DFT results

According to one-shot HSE06 on r2SCAN+rVV10 orbitals and geometries, a free-standing (010) slab of monoclinic (P21/c) Hf₀.₅Zr₀.₅O₂ with 6 cation layers (alternating Hf and Zr planes, -3% biaxial strain, clean surfaces) (remark: this method missed its lab check; the k-mesh can miss a band edge) has an ionisation potential from the bulk valence band maximum at the higher-vacuum-level face of 9.11 eV and an ionization energy (IE) from the bulk VBM to the lower of the two faces' vacuum levels of 9.07 eV.
According to r2SCAN+rVV10, a free-standing (111) film of 5 cation layers cut from polar orthorhombic (Pca21) HfO2 (polar axis c, with 1 × (O²⁻ added on the positive face and O²⁻ taken off on the negative face) per 45 Å² cell) (remark: the same calculation in HSE06 missed its lab check; the k-mesh can miss a band edge) has an ionisation energy I from bulk E_v at the surface with positive bound charge of 6.86 eV and a bulk-referenced ionization potential of the negatively polarized surface of 6.01 eV.
According to r2SCAN+rVV10, a free-standing (1̄11) slab of monoclinic (P21/c) ZrO₂ with 3 cation layers (each face losing 4 O per 44 Å² and gaining 2 F for every O lost) (remark: not checked against measurements; the k-mesh can miss a band edge) has a VBM depth below the mean vacuum level of the two faces of 9.91 eV, an average electron affinity (EA) of the top and bottom surfaces of 5.17 eV and a computed energy gap (counting any surface states) of 4.75 eV.